First-principles data

An In atom (bonded to 6 O; 3.75 Å from the defect) at interstitial H (charge -1; as H on metal; nearest metals In at 1.9 Å, In at 2.7 Å, In at 2.9 Å, In at 3.1 Å and In at 3.2 Å) in amorphous In$_{2}$O$_{3}$ was studied in DFT (r2SCAN) (remark: such values missed their lab check, which had only other elements; a learned potential made the glass; usually not the lowest form at this charge), where its ¹¹⁵In NQCC (C_Q) equals 127 MHz and its quadrupolar asymmetry equals 0.64.
Within DFT (r2SCAN), an In atom (bonded to 6 O; 3.68 Å from the defect) at an O vacancy (charge 0; the missing O was bonded to 4 In; nearest metals In at 2.0 Å, In at 2.0 Å, In at 2.5 Å, In at 2.6 Å and In at 3.3 Å) in a-In-Zn-O (cation ratio In:Zn = 2:1) (remark: such values missed their lab check, which had only other elements; a learned potential made the glass; it may ionize in a larger cell; includes a lasting rearrangement of the glass) is found to have a ¹¹⁵In NQCC (C_Q) of -195 MHz and a quadrupolar asymmetry of 0.35.
An In atom (bonded to 6 O; 3.16 Å from the defect) at interstitial H (charge -1; as H on metal; nearest metals In at 1.9 Å, In at 1.9 Å, Ga at 2.6 Å, In at 3.2 Å and Ga at 3.3 Å) in a-In-Ga-O (cation ratio In:Ga = 2:1) was studied in HSE06 on r2SCAN geometries (remark: such values missed their lab check, which had only other elements; a learned potential made the glass; usually not the lowest form at this charge; includes a lasting rearrangement of the glass), where its ¹¹⁵In NQCC (C_Q) equals 145 MHz.
Within LAK on r2SCAN geometries, an In atom (bonded to 6 O; 3.33 Å from the defect) at an O vacancy holding one H (charge -1; as H on metal; the missing O was bonded to 2 In and 2 Ga; nearest metals Ga at 1.6 Å, Ga at 1.7 Å, In at 2.5 Å, In at 2.9 Å and In at 3.5 Å) in amorphous 3:2:1 indium-gallium-zinc oxide (remark: such values missed their lab check, which had only other elements; a learned potential made the glass; metals trap two of the electrons, and in HSE06 such forms are almost never as stable as charge +1; includes a lasting rearrangement of the glass) is found to have a ¹¹⁵In NQCC (C_Q) of 165 MHz.
Within LAK on r2SCAN geometries, an In atom (bonded to 5 O; 2.72 Å from the defect) at interstitial H (charge -1; as a hydroxyl; nearest metals In at 2.3 Å, Zn at 2.3 Å, Zn at 2.6 Å, In at 2.7 Å and In at 2.8 Å) in amorphous 3:1:1 indium-gallium-zinc oxide (remark: such values missed their lab check, which had only other elements; a learned potential made the glass; it may ionize in a larger cell; metals trap two of the electrons, and in HSE06 such forms are almost never as stable as charge +1; the sign means little, as η is near 1) is found to have a ¹¹⁵In NQCC (C_Q) of 217 MHz.
Within LAK on r2SCAN geometries, an In atom (bonded to 5 O at 2.05 to 2.22 Å) in a-In-Ga-O (cation ratio In:Ga = 1:2) (defect-free, melt-quenched sample 4) (remark: such values missed their lab check, which had only other elements; a learned potential made the glass) is found to have a ¹¹⁵In NQCC (C_Q) of -194 MHz.
Within HSE06 on r2SCAN geometries, an In atom (bonded to 5 O; to 6 O without the defect; 2.50 Å from the defect) at an O vacancy (charge +2; the missing O was bonded to 2 In, 1 Ga and 1 Zn; nearest metals Zn at 2.2 Å, Ga at 2.3 Å, In at 2.5 Å, In at 2.5 Å and Ga at 3.2 Å) in amorphous 4:1:1 indium-gallium-zinc oxide (remark: such values missed their lab check, which had only other elements; a learned potential made the glass; includes a lasting rearrangement of the glass) is found to have a ¹¹⁵In NQCC (C_Q) of 185 MHz.
Within LAK on r2SCAN geometries, an In atom (bonded to 6 O at 2.10 to 2.27 Å) in amorphous In-Ga oxide (In:Ga = 3:1) (defect-free, quenched sample 5) (remark: such values missed their lab check, which had only other elements; a learned potential made the glass) is found to have a ¹¹⁵In NQCC (C_Q) of 197 MHz.
Within DFT (r2SCAN), an In atom (with a share of the trapped electrons; neighbours O at 2.07, 2.15, 2.23 and 2.28 Å; nearest metal In at 2.83 Å; 3.31 Å from the defect) at interstitial H (charge -1; as a hydroxyl; nearest metals In at 2.6 Å, In at 3.0 Å, In at 3.0 Å, In at 3.3 Å and In at 3.3 Å) in a-In-Zn-O (cation ratio In:Zn = 5:1) (remark: such values missed their lab check, which had only other elements; a learned potential made the glass; the structure isn't a minimum in HSE06; it may ionize in a larger cell; metals trap two of the electrons, and in HSE06 such forms are almost never as stable as charge +1; includes a lasting rearrangement of the glass; the sign means little, as η is near 1) is found to have a ¹¹⁵In NQCC (C_Q) of -307 MHz and a quadrupolar asymmetry of 0.84.
An In atom (bonded to 5 O; to 6 O without the defect; 2.60 Å from the defect) at an O vacancy with one H 4.6 Å away (charge +1; as H on metal; the missing O was bonded to 1 In and 3 Zn; the metals nearest to the vacant site are Zn at 1.9 Å, Zn at 2.3 Å, In at 2.6 Å, Zn at 2.9 Å and Ga at 3.2 Å) in amorphous phase of InGaZnO$_{4}$ (270 K/ps quench) was studied in DFT (r2SCAN) (remark: such values missed their lab check, which had only other elements; a learned potential made the glass; includes a lasting rearrangement of the glass), where its ¹¹⁵In NQCC (C_Q) equals 205 MHz and its quadrupolar asymmetry equals 0.63.
An In atom (bonded to 4 O at 2.05 to 2.11 Å) in amorphous In-Zn oxide (In:Zn = 1:5) (defect-free, quenched sample 5) was studied in LAK on r2SCAN geometries (remark: such values missed their lab check, which had only other elements; a learned potential made the glass), where its ¹¹⁵In NQCC (C_Q) equals -209 MHz.
Within HSE06 on r2SCAN geometries, an In atom (bonded to 5 O; 3.87 Å from the defect) at an O vacancy with one H 2.3 Å away (charge -1; as H on metal; the missing O was bonded to 1 In and 3 Zn; the metals nearest to the vacant site are In at 1.5 Å, Zn at 1.7 Å, Zn at 1.9 Å, Zn at 2.4 Å and Zn at 3.4 Å) in a-In-Zn-O (cation ratio In:Zn = 1:1) (remark: such values missed their lab check, which had only other elements; a learned potential made the glass; it may ionize in a larger cell; metals trap two of the electrons, and in HSE06 such forms are almost never as stable as charge +1) is found to have a ¹¹⁵In NQCC (C_Q) of 259 MHz.
An In atom (bonded to 5 O; 3.40 Å from the defect) at an O vacancy with one H 3.0 Å away (charge -1; as H on metal; the missing O was bonded to 3 Ga; the metals nearest to the vacant site are Ga at 1.4 Å, Ga at 1.7 Å, Ga at 2.2 Å, Ga at 3.5 Å and Ga at 3.5 Å) in a-In-Ga-O (cation ratio In:Ga = 1:5) was studied in DFT (r2SCAN) (remark: such values missed their lab check, which had only other elements; a learned potential made the glass; metals trap two of the electrons, and in HSE06 such forms are almost never as stable as charge +1; includes a lasting rearrangement of the glass), where its ¹¹⁵In NQCC (C_Q) equals 158 MHz and its quadrupolar asymmetry equals 0.81.
Within HSE06 on r2SCAN geometries, an In atom (bonded to 6 O; to 5 O without the defect; 2.98 Å from the defect) at interstitial H (charge -1; as a hydroxyl; nearest metals Zn at 2.3 Å, Zn at 2.4 Å, Ga at 2.6 Å, Zn at 2.6 Å and In at 3.0 Å) in amorphous 1:3:6 indium-gallium-zinc oxide (remark: such values missed their lab check, which had only other elements; a learned potential made the glass; metals trap two of the electrons, and in HSE06 such forms are almost never as stable as charge +1; includes a lasting rearrangement of the glass; the sign means little, as η is near 1) is found to have a ¹¹⁵In NQCC (C_Q) of 272 MHz.
Within DFT (r2SCAN), an In atom (bonded to 6 O; 3.86 Å from the defect) at interstitial H (charge -1; as a hydroxyl; nearest metals Zn at 2.6 Å, Zn at 2.7 Å, In at 2.7 Å, Ga at 3.0 Å and Zn at 3.2 Å) in amorphous 2:1:2 indium-gallium-zinc oxide (remark: such values missed their lab check, which had only other elements; a learned potential made the glass; it may ionize in a larger cell; metals trap two of the electrons, and in HSE06 such forms are almost never as stable as charge +1; includes a lasting rearrangement of the glass) is found to have a ¹¹⁵In NQCC (C_Q) of 119 MHz and a quadrupolar asymmetry of 0.25.
Within r2SCAN with semicore states, an In atom (bonded to 6 O at 2.13 to 2.49 Å) in amorphous 5:1:3 indium-gallium-zinc oxide (defect-free, melt-quenched sample 5) (remark: such values missed their lab check, which had only other elements; a learned potential made the glass) is found to have a ¹¹⁵In NQCC (C_Q) of 141 MHz.